Crystal & Case & Method & Remark & Result \\
\hline
sellaite (MgF2) & arsenic interstitial, each chemical potential set to the energy per atom of the pure element & r2SCAN with HSE06 band edges & a lower state may be missing; not checked against measurements & defect formation enthalpy with the Fermi energy at midgap 6.11 eV; ground-state defect charge for EF − EV = Eg/2 1 e \\
dissociative electron attachment to gas-phase InF(OH) yielding F⁻ and In(OH) & - & r2SCAN-D4//ωB97X-D3(BJ) & not checked against measurements & thermodynamic energy threshold E_thr at 0 K -0.23 eV \\